Simulation summary

| Crystal | Space group | System | Method | Remark | Result |
|---|---|---|---|---|---|
| monoclinic Ca$_{2}$AlSbO$_{6}$ | P2$_{1}$/c | - | r²SCAN | - | maximum polar LO phonon wavenumber 787 cm⁻¹ |
| karrooite (MgTi2O5) | Cmcm | - | r²SCAN | - | temperature coefficient of the valence band edge at 300 K (fixed lattice) 0.28 meV/K; ZPR_v at fixed lattice constants 276 meV; fixed-lattice ΔE$_{VBM}$(300 K) 315 meV |
| trigonal HgGeTe | P3m1 | T = 300 K | r²SCAN+rVV10 | metallic, and in good metals electrons carry most of the heat; the lattice part leaves out scattering by electrons, so may be too high | κ$_{ph}$ ∥ a 1.1 W/m-K; b-direction phonon thermal conductivity k$_{ph}$ 1.1 W/m-K; lattice part of the thermal conductivity along c 0.80 W/m-K |
| Zn2Ge3O8 | P4332 | - | r²SCAN | - | 1D u$_{rms}$(Zn) at 298 K 0.072 angstrom; 1D u$_{rms}$(Ge) at 298 K 0.060 angstrom; 1D u$_{rms}$(O) at 298 K 0.072 angstrom |
| monoclinic BaAuSe$_{3}$ | P2$_{1}$/m | holes | HSE06 + spin-orbit coupling | - | thermopower S with 1e+18 carriers/cm³ at 600 K -1 μV/K; thermopower S with 1e+19 carriers/cm³ at 600 K -1 μV/K; thermopower S with 1e+20 carriers/cm³ at 600 K -1 μV/K; thermopower S with 1e+21 carriers/cm³ at 600 K -7 μV/K |
| orthorhombic LaCoAl$_{4}$ | Pmma | - | r²SCAN + spin-orbit coupling | The undoped crystal's own electrons and holes change the coefficient by 10 μV/K or more up to 10²⁰ per cm³ at 300 K, up to 10²¹ at 600 K and up to 10²¹ at 900 K, and the second set's often at heavier doping and lower temperature too. Those values, of which some even have their sign reversed, hang on the overlap, and on giving electrons and holes the same relaxation time. HSE06 gives these bands no gap | intrinsic a-axis conductivity normalised by the relaxation time τ at 300 K 57 ×10¹⁸ per Ω m s; intrinsic a-axis conductivity normalised by the relaxation time τ at 600 K 67 ×10¹⁸ per Ω m s; intrinsic a-axis conductivity normalised by the relaxation time τ at 900 K 75 ×10¹⁸ per Ω m s; σ$_{b}$/τ (undoped, 300 K) 46 ×10¹⁸ per Ω m s; σ$_{b}$/τ (undoped, 600 K) 56 ×10¹⁸ per Ω m s; σ$_{b}$/τ (undoped, 900 K) 66 ×10¹⁸ per Ω m s |
| Rb3AsO4 | Pnma | - | r²SCAN | - | O rms displacement from equilibrium along a, ⟨u_a²⟩^(1/2), at 298 K 0.151 angstrom; rms displacement of O along the b axis at 298 K 0.154 angstrom; √⟨u_c²⟩ of O at 298 K 0.162 angstrom |
| tetragonal MgHgSi$_{2}$P$_{4}$ | I-4 | - | r²SCAN | without LO-TO splitting | top zone-centre optical mode 479 cm⁻¹ |
| rhombohedral AuCrF$_{6}$ | R-3 | T = 600 K | r²SCAN+U | - | cubic anharmonicity of the forces at classical thermal amplitudes as a percentage of the harmonic term 30; % of heat-carrying phonon scattering from 4ph processes 18; percentage of lattice thermal conductivity from wave-like tunnelling 11 |
| distorted perovskite calcium hafnium sulfide | - | - | r²SCAN | - | calculated E$_{g}$ (direct) 1.83 eV; calculated band gap in the presence of spin-orbit coupling 1.77 eV |
| orthorhombic AgBiZnO$_{4}$ | Imma | - | r²SCAN + spin-orbit coupling | The undoped crystal's own electrons and holes change the coefficient by 10 μV/K or more up to 10²¹ per cm³ at 300 K, up to 10²¹ at 600 K and up to 10²¹ at 900 K, and the second set's often at heavier doping and lower temperature too. Those values, of which some even have their sign reversed, hang on the overlap, and on giving electrons and holes the same relaxation time. r2SCAN can close a real gap. HSE06 gives these bands a gap of 0.37 eV; The holes are so heavy that they may hop rather than move in bands, which the calculation assumes | Seebeck tensor component S$_{cc}$ at 300 K without doping -43 μV/K; Seebeck tensor component S$_{cc}$ at 600 K without doping -60 μV/K; Seebeck tensor component S$_{cc}$ at 900 K without doping -68 μV/K |
| rhombohedral chromium triiodide | R-3 | - | r²SCAN+U+rVV10 | - | 1D u$_{rms}$(Cr) at 0 K 0.045 angstrom; 1D u$_{rms}$(I) at 0 K 0.044 angstrom |